Relaxed structures from a DFT study of atomic H adsorbed on Rh(211) precovered with 9.4 CO per nm²

They can include metastable forms and reference structures, such as a clean host or a free molecule. Learned potentials proposed many of the starting structures, and made any amorphous part.

A slab (C10HO10Rh72), relaxed in rev-vdW-DF2 with the first 36 atoms held:
93
Lattice="10.4379 0 0 -2.0876 10.227 0 0 0 25" pbc="T T F"
Rh 9.394 0.852 6
Rh 7.307 2.557 6
Rh 5.219 4.261 6
Rh 3.131 5.966 6
Rh 1.044 7.67 6
Rh -1.044 9.375 6
Rh 3.479 0 6.778
Rh 1.392 1.704 6.778
Rh -0.696 3.409 6.778
Rh 7.654 5.114 6.778
Rh 5.567 6.818 6.778
Rh 3.479 8.523 6.778
Rh 5.915 0.852 7.556
Rh 3.827 2.557 7.556
Rh 1.74 4.261 7.556
Rh -0.348 5.966 7.556
Rh 8.002 7.67 7.556
Rh 5.915 9.375 7.556
Rh 0 0 8.334
Rh 8.35 1.704 8.334
Rh 6.263 3.409 8.334
Rh 4.175 5.114 8.334
Rh 2.088 6.818 8.334
Rh 0 8.523 8.334
Rh 2.436 0.852 9.112
Rh 0.348 2.557 9.112
Rh 8.698 4.261 9.112
Rh 6.611 5.966 9.112
Rh 4.523 7.67 9.112
Rh 2.436 9.375 9.112
Rh 6.959 0 9.89
Rh 4.871 1.704 9.89
Rh 2.783 3.409 9.89
Rh 0.696 5.114 9.89
Rh -1.392 6.818 9.89
Rh 6.959 8.523 9.89
Rh 9.389 0.856 10.633
Rh 7.306 2.554 10.636
Rh 3.124 5.96 10.646
Rh 1.043 7.668 10.645
Rh -1.042 9.366 10.646
Rh 5.214 4.258 10.652
Rh 1.381 1.695 11.417
Rh 9.726 3.404 11.437
Rh 7.636 5.1 11.419
Rh 5.563 6.806 11.423
Rh 3.466 8.51 11.422
Rh 1.386 10.209 11.424
Rh 5.904 0.846 12.206
Rh 3.839 2.554 12.196
Rh 1.75 4.266 12.195
Rh -0.364 5.967 12.195
Rh 8.009 7.679 12.206
Rh 5.91 9.367 12.187
Rh 8.343 1.701 12.973
Rh 6.255 3.385 12.973
Rh 2.066 6.786 12.957
Rh 8.324 10.214 12.987
Rh 4.156 5.095 13.085
Rh -0.019 8.489 13.096
Rh 2.44 0.835 13.769
Rh 0.316 2.542 13.756
Rh 6.602 5.949 13.751
Rh 8.619 4.196 13.857
Rh 4.49 7.655 13.852
Rh 2.424 9.327 13.866
H 0.668 0.879 14.395
Rh 7.036 0.074 14.549
Rh 2.773 3.355 14.537
Rh 0.661 5.119 14.511
Rh 6.994 8.569 14.547
Rh 4.913 1.762 14.602
Rh 9.039 6.784 14.589
C 4.877 5.866 14.889
C 0.632 9.369 14.917
C 3.282 8.254 15.363
C 8.137 3.841 15.611
C 1.168 3.592 15.774
C 6.593 10.138 15.756
O 4.78 5.556 16.029
C -0.017 6.222 16.039
O 0.321 9.218 16.05
C 6.084 1.037 16.077
C 3.907 2.724 16.093
C 7.9 7.587 16.068
O 3.101 8.026 16.495
O 9.162 0.472 16.658
O 7.859 3.654 16.71
O 0.798 3.186 16.812
O 6.174 1.022 17.239
O 0.191 6.418 17.166
O 7.75 7.474 17.218
O 3.913 2.837 17.25

A slab (C10HO10Rh72), relaxed in rev-vdW-DF2 with the first 36 atoms held:
93
Lattice="10.4379 0 0 -2.0876 10.227 0 0 0 25" pbc="T T F"
Rh 9.394 0.852 6
Rh 7.307 2.557 6
Rh 5.219 4.261 6
Rh 3.131 5.966 6
Rh 1.044 7.67 6
Rh -1.044 9.375 6
Rh 3.479 0 6.778
Rh 1.392 1.704 6.778
Rh -0.696 3.409 6.778
Rh 7.654 5.114 6.778
Rh 5.567 6.818 6.778
Rh 3.479 8.523 6.778
Rh 5.915 0.852 7.556
Rh 3.827 2.557 7.556
Rh 1.74 4.261 7.556
Rh -0.348 5.966 7.556
Rh 8.002 7.67 7.556
Rh 5.915 9.375 7.556
Rh 0 0 8.334
Rh 8.35 1.704 8.334
Rh 6.263 3.409 8.334
Rh 4.175 5.114 8.334
Rh 2.088 6.818 8.334
Rh 0 8.523 8.334
Rh 2.436 0.852 9.112
Rh 0.348 2.557 9.112
Rh 8.698 4.261 9.112
Rh 6.611 5.966 9.112
Rh 4.523 7.67 9.112
Rh 2.436 9.375 9.112
Rh 6.959 0 9.89
Rh 4.871 1.704 9.89
Rh 2.783 3.409 9.89
Rh 0.696 5.114 9.89
Rh -1.392 6.818 9.89
Rh 6.959 8.523 9.89
Rh 9.391 0.852 10.647
Rh 7.298 2.546 10.637
Rh 5.22 4.258 10.647
Rh 3.132 5.961 10.643
Rh 1.043 7.67 10.643
Rh -1.049 9.374 10.643
Rh 1.376 1.692 11.429
Rh 9.736 3.401 11.431
Rh 7.648 5.106 11.431
Rh 5.558 6.801 11.429
Rh 3.479 8.507 11.447
Rh 1.376 10.224 11.447
Rh 5.91 0.847 12.169
Rh 3.809 2.553 12.2
Rh 1.742 4.259 12.207
Rh -0.351 5.961 12.192
Rh 8 7.672 12.207
Rh 5.915 9.356 12.2
Rh 8.331 1.696 12.982
Rh 6.258 3.389 12.982
Rh 4.173 5.088 12.98
Rh 2.087 6.821 12.985
Rh 0.003 8.523 12.985
Rh 8.326 10.22 12.98
Rh 2.361 0.816 13.842
Rh 0.304 2.551 13.772
Rh 6.613 5.921 13.772
Rh 4.503 7.589 13.842
Rh 2.399 9.33 13.755
Rh 8.675 4.233 13.914
H 6.715 1.831 14.384
Rh 4.85 1.703 14.515
Rh 4.875 10.206 14.516
Rh 2.834 3.449 14.595
Rh 0.77 5.205 14.557
Rh -1.317 6.908 14.557
Rh 6.988 8.579 14.595
C 9.535 3.016 15.302
C 7.31 4.831 15.302
C 1.829 0.501 15.59
C 4.296 7.011 15.591
C 3.125 10.22 15.641
C 0.349 6.82 15.717
C 4.242 2.93 15.997
C 6.198 9.857 15.997
C 1.87 4.421 16.08
C 8.13 7.828 16.08
O 9.408 2.714 16.426
O 7.039 4.646 16.426
O 0.832 7.411 16.601
O 1.521 0.323 16.684
O 4.181 6.676 16.685
O 2.813 9.838 16.712
O 4.536 3.177 17.096
O 6.382 10.194 17.096
O 1.834 4.462 17.245
O 8.176 7.798 17.245

A slab (C10HO10Rh72), relaxed in rev-vdW-DF2 with the first 36 atoms held:
93
Lattice="10.4379 0 0 -2.0876 10.227 0 0 0 25" pbc="T T F"
Rh 9.394 0.852 6
Rh 7.307 2.557 6
Rh 5.219 4.261 6
Rh 3.131 5.966 6
Rh 1.044 7.67 6
Rh -1.044 9.375 6
Rh 3.479 0 6.778
Rh 1.392 1.704 6.778
Rh -0.696 3.409 6.778
Rh 7.654 5.114 6.778
Rh 5.567 6.818 6.778
Rh 3.479 8.523 6.778
Rh 5.915 0.852 7.556
Rh 3.827 2.557 7.556
Rh 1.74 4.261 7.556
Rh -0.348 5.966 7.556
Rh 8.002 7.67 7.556
Rh 5.915 9.375 7.556
Rh 0 0 8.334
Rh 8.35 1.704 8.334
Rh 6.263 3.409 8.334
Rh 4.175 5.114 8.334
Rh 2.088 6.818 8.334
Rh 0 8.523 8.334
Rh 2.436 0.852 9.112
Rh 0.348 2.557 9.112
Rh 8.698 4.261 9.112
Rh 6.611 5.966 9.112
Rh 4.523 7.67 9.112
Rh 2.436 9.375 9.112
Rh 6.959 0 9.89
Rh 4.871 1.704 9.89
Rh 2.783 3.409 9.89
Rh 0.696 5.114 9.89
Rh -1.392 6.818 9.89
Rh 6.959 8.523 9.89
Rh 9.392 0.847 10.649
Rh 7.298 2.541 10.648
Rh 5.209 4.262 10.643
Rh 3.135 5.959 10.641
Rh 1.04 7.666 10.636
Rh -1.046 9.374 10.633
Rh 1.38 1.684 11.424
Rh 9.738 3.397 11.421
Rh 7.639 5.103 11.415
Rh 3.476 8.514 11.431
Rh 1.381 10.217 11.435
Rh 5.562 6.795 11.462
Rh 5.922 0.851 12.202
Rh 3.818 2.547 12.204
Rh 1.745 4.259 12.203
Rh -0.344 5.97 12.176
Rh 7.99 7.671 12.202
Rh 5.911 9.36 12.211
Rh 6.269 3.411 12.981
Rh 4.158 5.095 12.986
Rh 2.083 6.821 12.967
Rh 0.002 8.519 12.975
Rh 8.334 10.198 12.974
Rh 8.338 1.686 13.093
Rh 8.705 4.287 13.741
Rh 2.4 9.34 13.703
Rh 2.367 0.791 13.85
Rh 0.346 2.535 13.762
Rh 6.593 5.909 13.863
Rh 4.46 7.598 13.872
Rh 0.731 5.184 14.522
Rh -1.33 6.889 14.539
Rh 4.847 10.169 14.549
Rh 4.841 1.701 14.57
H 6.168 2.827 14.612
Rh 2.796 3.425 14.585
Rh 6.991 8.572 14.594
C 9.041 2.557 14.855
C 1.932 0.438 15.614
C 6.601 5.304 15.615
C 4.034 7.107 15.602
C 0.337 6.765 15.71
C 5.455 0.298 15.907
O 8.851 2.415 16.019
C 1.601 4.173 16.043
C 4.077 2.865 16.056
C 8.198 7.883 16.063
C 6.12 9.699 16.053
O 0.824 7.353 16.595
O 1.677 0.255 16.721
O 6.601 4.954 16.711
O 3.81 6.807 16.689
O 3.044 10.127 16.959
O 4.295 3.076 17.181
O 1.412 4.038 17.187
O 8.305 7.906 17.224
O 6.237 9.935 17.188

A slab (C10HO10Rh72), relaxed in rev-vdW-DF2 with the first 36 atoms held:
93
Lattice="10.4379 0 0 -2.0876 10.227 0 0 0 25" pbc="T T F"
Rh 9.394 0.852 6
Rh 7.307 2.557 6
Rh 5.219 4.261 6
Rh 3.131 5.966 6
Rh 1.044 7.67 6
Rh -1.044 9.375 6
Rh 3.479 0 6.778
Rh 1.392 1.704 6.778
Rh -0.696 3.409 6.778
Rh 7.654 5.114 6.778
Rh 5.567 6.818 6.778
Rh 3.479 8.523 6.778
Rh 5.915 0.852 7.556
Rh 3.827 2.557 7.556
Rh 1.74 4.261 7.556
Rh -0.348 5.966 7.556
Rh 8.002 7.67 7.556
Rh 5.915 9.375 7.556
Rh 0 0 8.334
Rh 8.35 1.704 8.334
Rh 6.263 3.409 8.334
Rh 4.175 5.114 8.334
Rh 2.088 6.818 8.334
Rh 0 8.523 8.334
Rh 2.436 0.852 9.112
Rh 0.348 2.557 9.112
Rh 8.698 4.261 9.112
Rh 6.611 5.966 9.112
Rh 4.523 7.67 9.112
Rh 2.436 9.375 9.112
Rh 6.959 0 9.89
Rh 4.871 1.704 9.89
Rh 2.783 3.409 9.89
Rh 0.696 5.114 9.89
Rh -1.392 6.818 9.89
Rh 6.959 8.523 9.89
Rh 9.396 0.849 10.63
Rh 7.306 2.555 10.639
Rh 5.213 4.254 10.64
Rh -1.047 9.371 10.637
Rh 3.128 5.965 10.653
Rh 1.035 7.659 10.652
Rh 1.381 1.695 11.428
Rh 9.742 3.4 11.435
Rh 7.644 5.105 11.434
Rh 5.552 6.8 11.424
Rh 3.474 8.508 11.426
Rh 1.377 10.219 11.424
Rh 5.91 0.845 12.194
Rh 3.823 2.559 12.206
Rh 1.74 4.258 12.212
Rh -0.34 5.97 12.21
Rh 7.991 7.659 12.2
Rh 5.905 9.369 12.182
Rh 8.357 1.718 12.976
Rh 6.271 3.403 12.981
Rh 4.17 5.09 12.981
Rh -0.032 8.51 12.971
Rh -2.078 10.221 12.984
Rh 2.061 6.794 13.097
Rh 8.672 4.232 13.703
Rh 2.433 0.813 13.781
Rh 4.507 7.649 13.752
Rh 2.403 9.365 13.845
Rh 0.327 2.502 13.856
Rh 6.558 5.91 13.852
H 8.969 0.151 14.106
Rh 9.033 6.835 14.545
Rh 7.001 0.054 14.558
Rh 4.952 1.786 14.55
Rh 2.817 3.455 14.601
Rh 0.67 5.067 14.568
Rh 6.968 8.525 14.583
C 2.782 7.602 14.898
C 1.116 9.977 15.299
C 0.059 1.963 15.609
C 6.119 5.547 15.615
C 6.612 1.636 15.743
C -0.708 5.59 15.972
O 2.679 7.318 16.044
C 8.415 8.15 15.967
C 5.639 9.084 16.032
C 3.999 2.725 16.077
C 1.923 4.524 16.081
O 0.889 9.784 16.432
O 7.107 2.215 16.629
O -0.102 1.63 16.698
O 5.865 5.35 16.718
O -1.734 8.502 17.04
O -1.007 5.266 17.055
O 5.406 8.829 17.147
O 4.079 2.71 17.24
O 2.007 4.701 17.228
